hydroxylated (101) face of α-cristobalite SiO₂ with 4.9 OH nm⁻² present as single silanols, band of the bend of OH bonded to Hf and Si (one mode per cell) at the reacting site after the step B-O-H* + HfCl4 → B-O-HfCl3* + HCl (earlier: BCl3 binds at O-H and loses Cl as HCl, then H2O replaces the grafted group's Cl with OH, releasing HCl (twice)), simulation cell of 1.6 nm² by rev-vdW-DF2 (remark: such values missed their lab check in r2SCAN+rVV10; the product may have lower forms) -> harmonic frequency 997 1/cm
β-Si₃N₄, vacancy–hafnium complex (V_{N}–Hf_{Si}), 3-coordinate N site, mean N–Si bond length 1.73 Å, spin-only moments 0 μB (charge -1) and 1 μB (charge -2), charge -2 in a higher-lying local minimum by DD-r²SCAN (remark: such values missed their lab check) -> vertical transition energy for radiative electron capture, initial charge state -1 0.69 eV, optical ionization energy (vertical) for electron detrapping from charge -2 2.06 eV, vertical luminescence energy for valence-band hole capture, initial defect charge -2 4.89 eV, vertical photoionisation energy for hole release from charge state -1 6.26 eV
hydrogen at an interstitial site near the junction of orthorhombic-phase HfO₂(100) and amorphous Al₂O₃, 1.5 Å into the orthorhombic HfO2 from interface 1, bonded to 1 Hf + 1 O at charge +1, bonded to 2 Hf at charge -1 by r2SCAN meta-GGA (remark: one site in one model; the H stays a proton, with its electrons on the stack's own atoms; the same calculation in HSE06 missed its lab check) -> effective correlation energy U for defect charge q = 0 -2.80 eV
hydrolytic Si-O bond scission of Si(OH)₃-OPO(OH)₂ (PSG cluster) in water, assisted by NH₃, 1 M etchant, 3 more waters treated explicitly, associative channel, distinct from the lowest-lying path found by LC-ωPBE-D3(BJ)/SMD//B3LYP-D4 (remark: this method missed its lab check) -> Δ‡G at 25 °C (greatest increase from the reactants or any preceding local minimum) 50.2 kJ mol⁻¹
ZrN(100) + 14.3 Br/nm² (adsorbed on the bare surface), cell area 0.84 nm² by r²SCAN+rVV10 (remark: a rebuilt layer, which a real surface needn't reach; its electronic state is in doubt) -> back bonds broken per computational cell 28
BeSe (F4̄3m, no. 216), tensile loading in the [100] direction, uniaxial stress state by GGA-PBEsol (remark: past the first instability in r2SCAN) -> true stress σ at a tensile strain of 30% 28.8 GPa, true stress σ at a tensile strain of 32.5% 30.4 GPa, true stress σ at a tensile strain of 35% 31.7 GPa, true stress σ at a tensile strain of 37.5% 32.8 GPa, true stress σ at a tensile strain of 40% 33.8 GPa, true stress σ at a tensile strain of 42.5% 34.5 GPa
MoSi₂ thermal ALD using MoF₅ as the first precursor and Si₂H₆ as the second, on the Mo/Si-terminated tetragonal MoSi₂(110) substrate, doses: 10 Pa for 2 s then 100 Pa for 10 s, with 5 s purges by a mean-field microkinetic model on r²SCAN+rVV10//rev-vdW-DF2 (worse than guessing on published processes) (remark: this model missed its lab check; growth from the precursor alone may be false; some by-products' volatility is assumed; a dose's limit may be the assumed depth at some temperatures) -> lower bound of the atomic layer deposition temperature window, scanned over 50–400 °C 150 °C, top of the ALD temperature window over a 50 to 400 °C sweep 400 °C
gallium zinc oxide (amorphous, 1 Ga per 5 Zn), O atom (neighbours Zn at 1.90 Å (which has 4 O), Zn at 1.96 Å (4 O), Zn at 1.97 Å (4 O), Zn at 2.03 Å (4 O)), undefected host, quenched structure no. 4, broadening width 1 eV, energies corrected to reproduce the experimental peak in ZnO by r²SCAN with half a core hole (remark: such values missed their lab check; a learned potential made the glass) -> onset energy of the oxygen K-edge NEXAFS spectrum at the 0.25 Mb level 531.97 eV, O K-edge XAS centroid (528–548 eV) 539.10 eV, oxygen K-edge absorption peak energy (1st of 3 peaks) 534.5 eV, O K-edge photoabsorption peak location (no. 2 of 3) 536.4 eV, energy position of peak 3 of 3 in the O K-edge absorption spectrum 538.7 eV
clean rutile SnO₂(110), ordered monolayer of the thiol C6HF5S (R-SH → RS* + H*, R = pentafluorophenyl, H* on a surface anion), packing density 2.33 molecules/nm², 1 per supercell by rev-vdW-DF2 (remark: not checked against measurements; sensitive to the slab's thickness) -> per-molecule reaction energy ΔE_r (from the uncoated surface and gaseous reactant, ΔE_r < 0 favorable) -2.19 eV, monolayer formation energy per unit area from the uncoated surface and the gas (negative if favourable) -5.1 eV/nm²
hydroxylated monoclinic-phase HfO₂ (1̄11), OH site density 2.3 per nm² terminal plus 2.3 per nm² bridging, reaction O-H* + WF6 → O-WF5* + HF (first ligand exchange), surface supercell of 1.31 nm² by transition-state theory on ωB97M-V//r²SCAN+rVV10 (remark: r2SCAN+rVV10 missed its lab check on barriers; other bonds change too) -> log k (base 10, s⁻¹) referenced to the adsorbed state, T = 100 °C -1.3, log k (base 10, s⁻¹) referenced to the adsorbed state, T = 200 °C 1.8, log k (base 10, s⁻¹) referenced to the adsorbed state, T = 300 °C 3.9, log k (base 10, s⁻¹) referenced to the adsorbed state, T = 400 °C 5.3
fluorinated m-HfO₂(1̄11), F areal density 18.3 × 10¹⁴ cm⁻², reaction Hf(SCH3)3* + F* → Hf vacancy + HfF(SCH3)3(g) at a top Hf atom (originally bonded to 6 F; already out on the surface, 6.3 Å from its lattice site), on a reconstructed surface, cell area 1.31 nm² by HSE06-D3(BJ)//r²SCAN+rVV10 (remark: not checked against measurements; includes a rearrangement of the surface; the surface has many rebuilt forms, and lower ones may exist; the surface is metastable, as it has a lower form) -> desorption energy of the etching product 3.78 eV
Sc(acac)3 adsorbed on Al/Sc-terminated Al3Sc(111) precovered with 6.9 H per nm², 2.03 nm² cell, acac: acetylacetonate by rev-vdW-DF2 (remark: this method missed its lab check on clean surfaces; the search may have missed a lower arrangement of the layer) -> surface binding energy of the adsorbate, E_b (negative if bound) -2.23 eV, adsorption energy relative to that on the clean surface (positive = destabilized) 0.69 eV
MgCp2 adsorbed on bare RuAl(110), adsorbed as the whole molecule, 1.00 per square nanometre by rev-vdW-DF2 (remark: the same calculation in r2SCAN+rVV10 missed its lab check; partly dissociated, with a bond stretched by over 18%; at best metastable, as a reacted form is lower in r2SCAN+rVV10) -> adsorption energy, negative when adsorption is favourable -2.12 eV
SiH₃SiH₂SiH₂/CH₂CHCH₂-covered δ-Ni₂Si(100) (b < a < c, Ni-terminated, 2.9 CH₂CHCH₂/nm²), A = 1.05 nm² by r²SCAN+rVV10//rev-vdW-DF2 (remark: the same calculation in rev-vdW-DF2 missed its lab check on clean surfaces; the layer rearranges into a higher form than its reference, and a lower one may exist; an adsorbate has partly split) -> formation energy ΔE_f with respect to gaseous SiH₄ and H₂ -2.21 eV, adsorption energy relative to that on the clean surface (positive = destabilized) 1.94 eV
In4AsP3 (P-43m), interstitial Pd, an ordered alloy by r²SCAN+rVV10 with HSE06 band edges (remark: a lower state may be missing; less sure for a partly filled d or f shell) -> ε(0/+1) − E_v 0.21 eV, E_c − ε(0/+1) 0.94 eV
atomic Na on single-layer graphene (isolated adatom) by transition-state theory on r²SCAN+rVV10 (remark: this method missed its lab check on barriers; only a scale, as the barrier is under 3 kT) -> Γ_hop per path in the easiest direction at 250 °C 7e+11 s⁻¹, Γ_hop per path in the easiest direction at 400 °C 1.2e+12 s⁻¹
surface dissociation step SiHCl₂* + * → SiHCl* + Cl* on Si/Ti-terminated Ti₅Si₃(0001) by RPBE//rev-vdW-DF2 (remark: not checked against measurements; the program warned about an electronic state) -> energy of reaction with all species adsorbed separately -1.10 eV
gaseous RhCp(thf), name: (cyclopentadienyl)(tetrahydrofuran)rhodium by G0W0@ωB97X-D3(BJ)//ωB97X-D3(BJ) (remark: not checked against measurements) -> negative of the energy of occupied level 1 relative to vacuum, counted from the highest, degenerate levels grouped 6.0 eV, negative of the energy of occupied level 2 relative to vacuum, counted from the highest, degenerate levels grouped 6.1 eV, negative of the energy of occupied level 3 relative to vacuum, counted from the highest, degenerate levels grouped 6.8 eV, negative of the energy of occupied level 4 relative to vacuum, counted from the highest, degenerate levels grouped 7.2 eV, negative of the energy of occupied level 5 relative to vacuum, counted from the highest, degenerate levels grouped 7.7 eV, negative of the energy of occupied level 6 relative to vacuum, counted from the highest, degenerate levels grouped 7.8 eV
Sb substituting for Cu at the Σ9 (221)[1-10] symmetric tilt grain boundary in fcc Cu, one Sb atom per 0.39 nm² of boundary, pulled along its normal at 0 K with the lateral lattice held, 80-site bicrystal 5.1 Å across at its narrowest with boundaries 12 Å apart by r2SCAN meta-GGA -> mean lateral stress at the highest normal stress, tension positive 8.0 GPa, shear stress on the boundary plane at the highest normal stress 0.0 GPa
melt-quenched amorphous InGaZnO₄ (quench rate 3 K/ps), H atom (neighbours Zn at 1.82 Å (which has 4 O), In at 1.93 Å (4 O); nearest O at 2.53 and 2.54 Å) at an O vacancy with one H 2.2 Å away (charge -1; as H on metal; the missing O was bonded to 1 In, 1 Ga and 2 Zn; the metals nearest to the vacant site are Ga at 1.7 Å, Zn at 1.8 Å, Zn at 2.3 Å, In at 2.4 Å and Zn at 2.9 Å) by LAK on r²SCAN geometries (remark: such values missed their lab check, which had only other elements; a learned potential made the glass; metals trap two of the electrons, and in HSE06 such forms are almost never as stable as charge +1) -> ²H quadrupole coupling C_Q (eQV_zz/h) -0.031 MHz, asymmetry parameter η of the electric field gradient tensor 0.83
indium gallium oxide (amorphous, 3 In per 1 Ga), O atom (neighbours In at 2.05 Å (which has 4 O), In at 2.14 Å (6 O), In at 2.22 Å (6 O), In at 2.51 Å (6 O)), undefected host, quenched structure no. 7, broadening width 1 eV, energies corrected to reproduce the experimental peak in ZnO by r²SCAN with half a core hole (remark: not checked against measurements; a learned potential made the glass) -> O K-edge σ_abs at peak 1 of 3 1.02 Mb, maximum cross-section σ_max of O K-edge absorption peak 2 of 3 1.10 Mb, maximum cross-section of the 3rd of 3 peaks in the O K-edge absorption spectrum 0.61 Mb
β-Ga2O3 (C2/m), Ge on Ga's site next to interstitial O, charge 0, spin 1/2, on the Ga site with 4 O at a mean 1.84 Å, about C1 symmetry, nucleus: Ga with 4 O at 1.83 to 1.86 Å, 2.64 Å from the atom with the most spin by HSE06 hybrid DFT (remark: this charge is never the stable one) -> nuclear quadrupole coupling constant (NQCC) of gallium-69 25.5 MHz, η_Q 0.30, local spin population from Voronoi analysis -0.005 electrons, l = 0 projected spin population in the atom's PAW sphere -0.002 electrons, p contribution to the site's PAW-sphere spin magnetisation -0.004 electrons
heterostructure of SiO₂ on 4H-SiC with (11̄00) substrate orientation, C atom (bonded to 1 H at 1.10 Å and 3 Si at 1.86 to 1.87 Å; bonded to the added H; 1.1 Å into the 4H-SiC from the interface) at interstitial H (charge 0; spin moment 1 μB; 0.1 Å into the 4H-SiC from the interface) in a stack by r²SCAN ΔSCF on HSE06 geometries (remark: atoms' shifts narrowly missed their lab check; one small model of the interface; the mean of any spin-split line) -> C 1s XPS peak shift toward higher binding energy relative to the mean line inside defect-free 4H-SiC 0.13 eV
amorphous In-Zn oxide (In:Zn = 2:1), O atom (bonded to 2 In and 2 Zn at 1.91 to 2.24 Å), defect-free, quenched sample 7 by LAK on r²SCAN geometries (remark: such values missed their lab check; a learned potential made the glass) -> C_Q(¹⁷O) 2.24 MHz
Mg₃CdTe₄ (P4̄3m, no. 215), bismuth on the tellurium site (Bi_{Te}), ordered alloy by r²SCAN+rVV10 (remark: the spin is unsure) -> number of unpaired electrons (q = +3) 0.0, number of unpaired electrons (q = +2) 1, number of unpaired electrons (q = +1) 2, number of unpaired electrons (q = 0) 1, number of unpaired electrons (q = -1) 0.0, Bi site-projected magnetic moment inside the PAW augmentation sphere, defect charge +2 0.46 Bohr magnetons
NH2 adsorbed on Ir(211) precovered with 12.8 F per nm², 1.09 nm² cell by rev-vdW-DF2 (remark: the layer rearranges into a higher form than its reference, and a lower one may exist) -> net QTAIM charge on the adsorbate -0.03 e, Δφ on adsorption -0.49 eV, highest adsorbate normal-mode frequency (harmonic approximation) 3335 1/cm
clean AlN(000-1)-2×2 with Al adatoms, reaction GaH(g) → GaH* (adsorption of a growth species), 1.00 nm² cell by HSE06-D3(BJ)//r²SCAN+rVV10 (remark: not checked against measurements; a bond of the slab itself opens) -> adsorption energy E_ads (negative if bound) -2.49 eV
ZrSi₂ (Cmcm, no. 63), C at a vacancy trap on the Si sublattice, lowest in energy of the symmetry-distinct Si sites, C–Si coordination number 2 by RPBE on rescaled r²SCAN geometries (remark: not checked against measurements) -> binding energy E_b between the vacancy and the C interstitial (zero-point vibrations omitted, positive if binding is favourable) 1.45 eV, E_b(C–vacancy) for interstitial C (positive = bound, incl. r²SCAN ZPE) 1.51 eV
pristine (1̄11) facet of m-ZrO₂, Si atom (bonded to 3 H and N; one of 2 alike) of intact adsorbed trisilylamine, coverage 0.75 × 10¹⁴ cm⁻² by PBEsol ΔSCF on r²SCAN+rVV10 geometries (remark: its lab check passed, but had no case like this; at best metastable, as a reacted form is lower) -> Si 2p3/2 core ionization energy (relative to the vacuum level of the surface with no adsorbate, calibrated using one experimental peak) 105.85 eV
clean Ta(110) surface, surface Ta atom (bonded to 10 Ta, and to Al of the adsorbate; level with the adsorbate-free surface's top heavy atom) beside reacted AlMe3 (split into C2H5Al (on Ta), H (on Ta) and CH3 (on Ta)), coverage 0.81 × 10¹⁴ cm⁻² by PBEsol ΔSCF on r²SCAN+rVV10 geometries (remark: its lab check passed, but had no case like this; other products may be lower) -> binding energy of the Ta 4f7/2 photoemission line (zero at the Fermi level, calibrated using one measured line) 21.67 eV, Ta 4f7/2 CLS relative to the substrate component 0.10 eV
bare Ti(0001) surface, ordered monolayer of the carboxylic acid C9H18O2 (R-COOH → RCOO* + ½ H2, R = octyl), packing density 3.85 molecules/nm², 2 per supercell by BEEF-vdW on rev-vdW-DF2 geometries (remark: this kind of calculation missed its lab check; r2SCAN+rVV10's magnetism here may be an artefact; such changes were mostly too negative; a carboxylate has bent over, and binds through its carbon too; without spin, though the layer may be magnetic) -> work-function modification Δϕ due to the coating -1.39 eV
NO–TiSi₂(131) adsorption system (Strukturbericht C54 substrate, Si/Ti termination, Miller indices in the a < b < c setting) by detailed balance with unit sticking on rev-vdW-DF2 (remark: this method missed its lab check on binding energies) -> log10(k_d/s⁻¹) for desorption at 200 °C -22.2, log10(k_d/s⁻¹) for desorption at 300 °C -15.3, log10(k_d/s⁻¹) for desorption at 400 °C -10.5